Calculated properties

gallium dangling bond back-bonded to three nitrogen atoms near the interface of SiO2 on polar Al0.25Ga0.75N faces, 0.6 Å into the Al0.25Ga0.75N from interface 1, the metal face, (0001), of Al0.25Ga0.75N against SiO2, total charge 0, reaction: among the atoms of Ga-H + HF, a step that breaks Ga-H and F-H and forms Al-F and H-H | HISS (remark: one path at one site in one model; an end point may not be fully relaxed; not checked against measurements) | energy of the reaction end point, taking the isolated charge-neutral passivated site plus HF(g) as zero -1.12 eV
Si dangling bond bonded to three C atoms near the interface between nitrided SiO2 and the polar faces of 4H-SiC, 0.7 Å into the 4H-SiC from interface 1, the Si face, (0001), of 4H-SiC against nitrided SiO2, total charge 0, reaction: Si-H + HF → Si-F + H2 | r2SCAN meta-GGA (remark: one path at one site in one model; the products have a lower arrangement; not checked against measurements) | energy of the reaction end point, taking the isolated charge-neutral passivated site plus HF(g) as zero -1.08 eV
gallium dangling bond back-bonded to three nitrogen atoms near the interface of SiO2 on polar GaN faces, 0.7 Å into the GaN from interface 1, the Ga face, (0001), of GaN against SiO2, total charge 0, reaction: among the atoms of Ga-H + HF, a step that breaks Ga-H and F-H and forms Ga-F, Ga-H and H-H | HSE06 hybrid DFT (remark: one path at one site in one model; an end point may not be fully relaxed; the path dips below its end; not checked against measurements) | energy of the reaction end point, taking the isolated charge-neutral passivated site plus HF(g) as zero -0.38 eV
As_2O≡Ga• centre near the interface of Al2O3 on Ga-terminated GaAs(001), 0.8 Å into the GaAs from interface 1, the upper cation-terminated (001) face of GaAs against Al2O3, total charge 0, reaction: among the atoms of Ga-H + HF, a step that breaks Ga-H, Al-O, Al-O, O-Al and F-H and forms Ga-O, O-Al, O-Al, Al-F, Al-F, Al-O, Al-O and H-H | r2SCAN+rVV10 (remark: one path at one site in one model; the products have a lower arrangement; not checked against measurements) | energy of the reaction end point, taking the isolated charge-neutral passivated site plus HF(g) as zero -0.76 eV